Q: What does DD-RSH-CAM give for ScInN2 in #141?
A: The calculated band gap is 2.36 eV.

Q: What does AM05 give for ZnCo3Al2 in P4/mmm (on the lattice of MgCo3Al2)?
A: The calculated band gap is 0.00 eV.

Task: estimate the GGA-PBEsol result for In2GaBi3 in #8.
Answer: calculated band gap 0.00 eV

Task: estimate the HSE result for Sc2InN3 in Pmmm.
Answer: calculated band gap 1.75 eV

Q: What does DSH give for Ca3MgPAsI2 in Pm?
A: The calculated band gap is 2.60 eV.

Task: estimate the HISS result for Sc4Al3N7 in R3m.
Answer: calculated band gap 1.91 eV

Q: What does WC give for Cs2Mg2PSb in #99?
A: The calculated band gap is 1.01 eV.

Q: What does TPSSh give for Sr2TlTaO6 in #12?
A: The calculated band gap is 3.15 eV.

Q: What does AK13 give for CsLiO in P4/nmm?
A: The calculated band gap is 3.61 eV.

Q: What does HSEsol+SOC give for Pd2AgZn6 in #189?
A: The calculated band gap is 0.00 eV.

Q: What does B1WC give for Sr2CdI6 in #162 (at 4.5 GPa)?
A: The calculated band gap is 2.96 eV.

Task: estimate the DD-r²SCANH result for stannite Cu2ZnSiTe4 in #121.
Answer: calculated band gap 0.95 eV
Measurements on Cu2ZnSiTe4 (I-42m) find a band gap of 1.47 eV (tetragonal).

Task: estimate the HSE result for TaAu5 in #12 (at 6 GPa).
Answer: calculated band gap 0.00 eV

Task: estimate the SCAN+rVV10 result for LaYInGe in #38.
Answer: calculated band gap 0.00 eV

Task: estimate the DSH result for HfPt3S6Se2 in #156.
Answer: calculated band gap 0.81 eV

Task: estimate the HSE result for BaMnN3 in #63.
Answer: calculated band gap 0.00 eV